Computed values

Hf₂Au (space group I4/mmm, no. 139), substitutional Ti on the Hf site, under -0.75% of biaxial strain in the (001) plane, 1 in 18 | PBEsol | D(E) averaged from about 0.4 eV below to about 0.4 eV above E_F 0.501 states/eV per atom